DFT results

Formula & Space group & Case & Theory & Result & experiment \\
\hline
zabuyelite (Li2CO3) & - & (001)-oriented surface, film thickness 11.2 Å & optB88-vdW & electron affinity 1.38 eV & - \\
γ-TiAl & P4/mmm & - & PBEsol & lattice constant a 2.793 Å; lattice constant c 4.041 Å; density 3.942 g/cm³; mean distance to the nearest neighbour 2.793 Å; shortest distance between two atoms 2.793 Å & TiAl (tetragonal P4/mmm): a = 2.826, c = 4.074 Å (phase in multiphase Dy-doped Ti-Al alloy, XRD Rietveld refinement); TiAl (γ, tetragonal, P4/mmm): density 3.84 g/cm³ \\